With r²SCAN+rVV10, we obtain for MeCHO adsorbed on Ru(0001), with a full layer of H in fcc hollows (associative (non-dissociative) adsorption at 0.99 nm⁻²) (remark: at best metastable, as a reacted form is lower in r2SCAN+rVV10) a shortest nonbonded distance from adsorbate O to surface Ru of 3.46 Å, a largest change in C-O bond length on adsorption of 0.003 Å, a largest change in C-C bond length on adsorption of -0.002 Å and a largest change in C-H bond length on adsorption of 0.002 Å.